{"compound": "Ti3Co3Ge2Si", "space_group": "P3", "system": "Al substituting for Ge (next to 6 Co and 3 Ti), 1 in 6", "method": "DFT (PBEsol)", "density of states within about 0.4 eV of the Fermi energy [states/eV per atom]": 0.731}
{"compound": "Co₂NiSi₆ (100) surface", "space_group": "#139", "system": "3.8 Å film", "method": "DFT (PBEsol)", "DOS at the Fermi level [states/eV per atom]": 0.469}
{"compound": "InAlO₃ (112̄0) surface", "space_group": "#161", "system": "7.7 Å film", "method": "DFT (PBEsol)", "average distance from each atom to its closest neighbor [angstrom]": 1.906, "slab thickness d between the centres of the outermost atoms [angstrom]": 6.998, "minimum interatomic distance [angstrom]": 1.802}
{"compound": "BiSbS₃", "system": "substitutional Si impurity at the Bi site (SiBi) in a sheet, 1 in 4", "method": "DFT (PBE)", "lattice parameter a [angstrom]": 4.002, "b [angstrom]": 7.079, "z_max − z_min of the atomic positions [angstrom]": 6.543, "mean dopant-site bond length (CN = 6) [angstrom]": 3.041, "relative variation of the area per atom [%]": 3.068}
{"compound": "CdPbSSe", "space_group": "#160", "method": "PET-OMAD-S (machine-learned potential)", "formation enthalpy [eV atom⁻¹]": -0.52}
{"compound": "MnNiSeTe (112̄0) surface", "space_group": "#156", "system": "7.8 Å film", "method": "DFT (PBEsol)", "remark": "doubtful: it includes the strain energy of another functional's geometry", "specific surface energy [J/m2]": 0.56}
{"compound": "Bi₂Te₂Se", "space_group": "#166", "system": "two-dimensional structure, 3 layers", "method": "SCAN", "electron affinity (EA) [eV]": 4.65}
{"compound": "NaAlAsI (110) surface", "space_group": "#69", "system": "5.9 Å film", "method": "DFT (PBE)", "average distance from each atom to its closest neighbor [angstrom]": 2.622, "slab thickness d between the centres of the outermost atoms [angstrom]": 5.046, "minimum interatomic distance [angstrom]": 2.335}
{"compound": "SiGe₃", "space_group": "#156", "method": "rev-vdW-DF2", "mixing energy relative to Si and Ge in the P63/mmc structure [meV atom⁻¹]": 27.55}
{"compound": "scheelite-type SrWO₄ (001) surface", "system": "8.9 Å film", "method": "DFT (PBEsol)", "specific surface energy [J/m2]": 0.47}
{"compound": "IrPtAu2", "space_group": "P-6m2", "method": "DFT (PBE)", "remark": "doubtful: it includes the strain energy of another functional's geometry", "formation enthalpy [eV atom⁻¹]": 0.30}
{"compound": "Zr₂FeCo₃", "space_group": "#166", "method": "LAK", "density of states within about 0.4 eV of the Fermi energy [states/eV per atom]": 0.773, "spin polarization ratio near the Fermi energy [%]": 3.49, "maximum local spin moment [Bohr magnetons]": 2.727}
{"compound": "AlGa₃P₄", "space_group": "#215", "method": "GFN1-xTB (tight binding)", "bulk modulus K [GPa]": 70}
{"compound": "Bi₃SbTe₆", "system": "substitutional Se impurity at the Te site (SeTe) (site 3 of 6) in a sheet, 1 in 12", "method": "DFT (PBE)", "IP [eV]": 5.29}
{"compound": "L12 HfRh₃", "method": "DFT (PBEsol)", "computed bandgap [eV]": 0.00, "lab value": "band gap 0 eV (Cu3Au type, a metal, no gap)"}
{"compound": "Nb₆AlSiC₄", "space_group": "#187", "system": "substitutional Cl impurity at the C site (ClC) (site 2 of 2), 1 in 16", "method": "DFT (PBE)", "density of states within about 0.4 eV of the Fermi energy [states/eV per atom]": 0.400}
{"compound": "Al₄GeO₈", "space_group": "#12", "method": "DFT-LDA", "CBM effective mass [m0]": 0.42}
{"compound": "InGaN2", "space_group": "P3m1", "method": "DFT (PBEsol)", "lattice parameter a [angstrom]": 3.354, "c [angstrom]": 16.50}
{"compound": "ScInAlN3", "space_group": "P3m1", "system": "(11-20) surface, 7.8 Å film", "method": "DFT (PBE)", "electron affinity (EA) [eV]": 3.47}
{"compound": "Pb2SeTe", "space_group": "C2/m", "method": "DFT (PBEsol)", "minimum interatomic distance [angstrom]": 3.071}
{"compound": "PtPd", "space_group": "I41/amd", "system": "(110) surface, 8.4 Å film", "method": "DFT (PBE)", "average distance from each atom to its closest neighbor [angstrom]": 2.699, "slab thickness d between the centres of the outermost atoms [angstrom]": 7.003, "minimum interatomic distance [angstrom]": 2.652}
{"compound": "LiCo₂", "space_group": "#194", "method": "r2SCAN meta-GGA", "density of states within about 0.4 eV of the Fermi energy [states/eV per atom]": 0.674, "spin polarization ratio near the Fermi energy [%]": -63.95, "maximum local spin moment [Bohr magnetons]": 1.935}
{"compound": "Ga₈TeSe₇", "space_group": "#156", "system": "neutral vacant Se site (VSe) (site 5 of 7), 48-atom cell, from the pure elements", "method": "r2SCAN+D3(BJ)", "remark": "doubtful: it includes the strain energy of another functional's geometry", "E_form [eV]": 3.45}
{"compound": "ZnI2", "space_group": "P42/nmc", "system": "sheet, 3 layers", "method": "DFT-LDA", "cleavage energy [J/m2]": 0.15}